First-principles data

Crystal & Space group & Case & Theory & Volume of the crystal at 1000 K from ab initio molecular dynamics [Å³ per atom] \\
\hline
Cu$_8$HfSc$_3$ & #123 & temperature: 1000, phases: crystal & DFT-r2SCAN & 15.50 \\
Ti2Pt3AuAl14 & I4mm & temperature: 1000, phases: crystal & DFT-r2SCAN & 17.29 \\